With transition-state theory on r²SCAN+rVV10 (no better than guessing on published processes), we obtain for the initial uptake of tetrakis(ethylmethylamido)hafnium with no inhibitor on bare W(110) vs. amorphous Si<sub>3</sub>N<sub>4</sub> (4.3 nm⁻² NH<sub>2</sub>, 4.3 nm⁻² NH) (10 Pa precursor partial pressure) (remark: this method missed its lab check on sticking probabilities; first steps on ideal surfaces, not a film's selectivity; one patch of a glass that a learned potential made; the slab has a lower form; this approach missed its lab check on selectivity; uptake on W(110) may be too high) a log10(R_W(110)/R_Si<sub>3</sub>N<sub>4</sub>) for uptake at 150 °C of 0.3, a log10(R_W(110)/R_Si<sub>3</sub>N<sub>4</sub>) for uptake at 250 °C of 1.7 and a log10(R_W(110)/R_Si<sub>3</sub>N<sub>4</sub>) for uptake at 350 °C of 2.8.